Task: estimate the r2SCAN result for an Ar interstitial (Ar_i) in ordered Ga0.125Al0.875N (Cm, No. 8) (ordered alloy).
Answer: Q_Bader(Ar), q = +4 -0.12 e, Q_Bader(Ar), q = +2 -0.15 e, Q_Bader(Ar), q = +1 -0.12 e and Q_Bader(Ar), q = 0 -0.19 e